Computed values

Ba4Sr3Ca4 in C2/m
functional: DFT-r2SCAN
elastic modulus c11: 26.9 GPa
elastic modulus c12: 7.2 GPa
elastic modulus c13: 1.2 GPa
elastic modulus c22: 24.7 GPa
elastic modulus c23: 3.7 GPa
elastic modulus c33: 26.3 GPa

Sn₂La₅OSe in P4/mmm, #123
functional: r²SCAN+rVV10
unscreened Drude plasma frequency ħω_p: 2.33 eV
smallest eigenvalue of the unscreened plasma frequency tensor: 1.51 eV
lowest plasmon excitation energy: 9.44 eV
solar-weighted absorptance of an optically thick sample: 55 %
T_vis of a 10 nm film: 39 %
energy width ΔE of the hyperbolic window: 0.00 eV

Sc8GaSn2 in C2/m
functional: DFT-r2SCAN
principal component of the electric field gradient at the gallium site: 4.09 ×10²¹ V/m²
quadrupole asymmetry parameter for gallium: 0.16
magnitude of the Ga quadrupole coupling constant: 16.9 MHz
highest nuclear quadrupole resonance frequency of gallium: 8.48 MHz
principal component of the electric field gradient at the tin site: 8.85 ×10²¹ V/m²
quadrupole asymmetry parameter for tin: 0.26

Mn₂WB in Cmcm, #63
functional: DFT-r2SCAN
elastic modulus c44: 176 GPa
elastic modulus c55: 211 GPa
elastic modulus c66: 225 GPa